Computed values

At the PBE level, GaB12C2 (R-3m) shows a density of electronic states g(E) within roughly 0.4 eV on either side of the Fermi level of 0.126 states/eV per atom. At the PBEsol level, Ti3CN2 (P-3m1) shows a density of electronic states g(E) within roughly 0.4 eV on either side of the Fermi level of 0.343 states/eV per atom.